Computed values

Task: estimate the PBEsol result for NbTi2Ru (P4/mmm).
Answer: c13 125.6 GPa, c33 221.1 GPa, c44 77.39 GPa, Drude ħω_p (rms average over x, y and z) 5.520 eV, ħω_p,ab 6.127 eV and ωp ∥ c 4.042 eV